Crystal, Space group, System, Theory, Remark, Result, experiment
TaS2, -, atomically thin sheet, PBE+D3(BJ), -, E_f -1.06 eV atom⁻¹, -
Ag2GaAlO4, P-3m1, -, PBE, -, electron effective mass 0.36 m₀, -
Ge4S2TeSe, Pm, 1 + 1 superlattice, LDA, doubtful, average high-frequency dielectric constant 16.74; n_∞ (orientational average) 4.092, -
CoRh, P4/nmm, "SL with (m, n) = (4, 4)", PBE, -, density 10.68 g/cc; avg. NN distance r_NN 2.547 Å; a 2.665 Å; c-axis length 14.17 Å; average distance from Co to its 12 nearest neighbors 2.552 Å; average distance from Rh to its 12 nearest neighbors 2.676 Å, -
GaSe, -, "atomically thin sheet, parallel bilayer, Se-on-Se stacking", rev-vdW-DF2, -, interlayer binding energy of the bilayer 0.159 J/m², -
Ca3La3Pb2, R-3m, "SL with (m, n) = (1, 1)", AM05, -, "near-Fermi-level density of states (DOS, window half-width ≈ 0.4 eV) 0.860 states/eV per atom", -
Al4PAs2Sb, Amm2, -, PBE, -, density 3.489 g/cc; avg. NN distance r_NN 2.464 Å; a 4.102 Å; b-axis lattice constant 8.214 Å; c-axis length 11.60 Å; average distance from Al to its 4 nearest neighbors 2.515 Å, -
TaN, I41md, -, LDA, doubtful: it includes the strain energy of another functional's geometry, E_f -1.76 eV atom⁻¹, "TaN (phase not stated): formation enthalpy -58.2 kcal/mol, or -1.26 eV/atom (298 K)"
Hf2Zr2CN3, C2/m, "SL with (m, n) = (2, 2)", MS2, -, computed bandgap 0.00 eV, -
Cs2SnPbCl6, P4/mmm, "SL with (m, n) = (1, 1)", PBEsol, -, atomic volume 34.7 Å3/atom, -
Fe4Co2AgAu, Pmmm, "SL with (m, n) = (1, 1)", PBE, -, average distance from Au to its 12 nearest neighbors 2.740 Å, -
Hf4CN, I-4m2, -, PBEsol, -, "near-Fermi-level density of states (DOS, window half-width ≈ 0.4 eV) 0.446 states/eV per atom", -
MoWO6, P4mm, 1 + 1 superlattice, PET-OMAD-S (machine-learned potential), -, atomic volume 13.9 Å3/atom, -
WSiGe, Pmmn, "SL with (m, n) = (2, 2)", SevenNet-0 (machine-learned potential), -, atomic volume 14.6 Å3/atom, -
AuCu2, P-3m1, -, r²SCAN, -, E_f 0.06 eV atom⁻¹, -
Ti4AlGaC2, P-6m2, 1 + 1 superlattice, SCAN, -, "near-Fermi-level density of states (DOS, window half-width ≈ 0.4 eV) 0.347 states/eV per atom", -